MnP-type FeAs; r2SCAN; maximum spin magnetic moment on a single atom: 1.643 Bohr magnetons [expt.: ordered moment = 0.5 μB (MnP type, for Fe, double helix magnetic order)]
ZrTi2N3 (C2/m), +2.4% biaxial strain in the (010) plane; CHGNet 0.3.0 (machine-learned potential); average volume per atom: 10.7 Å³/atom
RuIr3O8 (R-3, no. 148), -0.8% isotropic strain within the (0001) plane; SCAN (remark: doubtful); density of states within about 0.4 eV of the Fermi energy: 0.584 states/eV per atom
MnAl (Pm-3m, no. 221), +3% shear deformation between [110] and [001]; PBEsol; magnetic moment: 0.93 μB per atom